* Hg2OS (I-42d): GGA-PBEsol average volume per atom 21 A^3/atom